Calculated properties

[r²SCAN+rVV10] clean NiAl(110) surface, Hf atom (bonded to 4 Cl, and to Ni of the surface) of intact adsorbed HfCl4, adsorbed at a surface density of 1.08 × 10¹⁴ per cm²: shortest bond length Hf-Cl = 2.45 Å, longest bond length Hf-Cl = 2.46 Å, bond length Hf-Ni (to the surface) = 2.39 Å, height above the adsorbate-free surface's top heavy atom = 2.2 Å
[r²SCAN+rVV10] amorphous SiO2 with 4.1 OH per nm², Hf atom (in Cl2Hf; bonded to 2 Cl, and to 2 O of the surface) of the adsorbed product of the step O-H* + O-HfCl3* → (O)2HfCl2* + HCl (earlier: HfCl4 binds at O-H and loses Cl as HCl), coverage 0.69 per nm² (remark: one small patch, and a learned potential made the glass; the surface is metastable, as it has a lower form; the product may have lower forms): shortest bond length Hf-Cl = 2.32 Å, longest bond length Hf-Cl = 2.34 Å, shortest bond length Hf-O (to the surface) = 1.90 Å, longest bond length Hf-O (to the surface) = 1.92 Å, height above the adsorbate-free surface's top heavy atom = 0.3 Å
[r²SCAN+rVV10] clean monoclinic ZrO2(-111) surface, Hf atom (in Cl3Hf; bonded to 3 Cl, and to 2 O of the surface) of the adsorbed product of the step HfCl4 → HfCl3* + Cl*, adsorbed at a surface density of 0.75 × 10¹⁴ per cm² (remark: the product may have lower forms): shortest bond length Hf-Cl = 2.32 Å, longest bond length Hf-Cl = 2.52 Å, shortest bond length Hf-O (to the surface) = 1.97 Å, longest bond length Hf-O (to the surface) = 2.01 Å, height above the adsorbate-free surface's top heavy atom = 1.2 Å
[r²SCAN+rVV10] clean Cu2O(111) surface, Hf atom (in Cl3Hf; bonded to 3 Cl, and to 2 O of the surface) of the adsorbed product of the step HfCl4 → HfCl3* + Cl*, adsorbed at a surface density of 0.81 × 10¹⁴ per cm² (remark: another termination may be more stable; the surface is metastable, as it has a lower form; the product may have lower forms): shortest bond length Hf-Cl = 2.35 Å, longest bond length Hf-Cl = 2.59 Å, shortest bond length Hf-O (to the surface) = 1.92 Å, longest bond length Hf-O (to the surface) = 1.99 Å, height above the adsorbate-free surface's top heavy atom = 1.4 Å
[r²SCAN+rVV10] amorphous Si3N4 with 4.3 NH2 and 4.3 NH per nm², Hf atom (in Cl3Hf; bonded to 3 Cl, and to 3 N of the surface) of the adsorbed product of the step N-H* + HfCl4 → N-HfCl3* + HCl, coverage 0.86 per nm² (remark: one small patch, and a learned potential made the glass; the surface is metastable, as it has a lower form; the product may have lower forms): shortest bond length Hf-Cl = 2.33 Å, longest bond length Hf-Cl = 2.44 Å, shortest bond length Hf-N (to the surface) = 2.04 Å, longest bond length Hf-N (to the surface) = 2.67 Å, height above the adsorbate-free surface's top heavy atom = 0.4 Å
[r²SCAN+rVV10] OH-terminated amorphous HfO2 (6.7 OH nm⁻²), Hf atom (bonded to 4 Cl, and to 2 O of the surface) of intact adsorbed HfCl4, adsorbed at a surface density of 0.84 × 10¹⁴ per cm² (remark: one small patch, and a learned potential made the glass): shortest bond length Hf-Cl = 2.37 Å, longest bond length Hf-Cl = 2.51 Å, shortest bond length Hf-O (to the surface) = 2.13 Å, longest bond length Hf-O (to the surface) = 2.15 Å, height above the adsorbate-free surface's top heavy atom = 0.4 Å
[r²SCAN+rVV10] clean cubic TaN(100) in a distorted geometry, Hf atom (bonded to 4 Cl, and to N of the surface) of intact adsorbed HfCl4, adsorbed at a surface density of 0.65 × 10¹⁴ per cm² (remark: the thin slab distorts; the surface is metastable, as it has a lower form): shortest bond length Hf-Cl = 2.47 Å, longest bond length Hf-Cl = 2.51 Å, bond length Hf-N (to the surface) = 2.07 Å, height above the adsorbate-free surface's top heavy atom = 1.5 Å
[r²SCAN+rVV10] Al2O3 (amorphous, 7.2 surface F per nm²), Hf atom (bonded to 4 Cl, and to F and O of the surface) of intact adsorbed HfCl4, adsorbed at a surface density of 0.90 × 10¹⁴ per cm² (remark: one small patch, and a learned potential made the glass; the surface is metastable, as it has a lower form; at best metastable, as a reacted form is lower): shortest bond length Hf-Cl = 2.32 Å, longest bond length Hf-Cl = 2.45 Å, bond length Hf-F (to the surface) = 2.20 Å, bond length Hf-O (to the surface) = 2.33 Å, height above the adsorbate-free surface's top heavy atom = 0.1 Å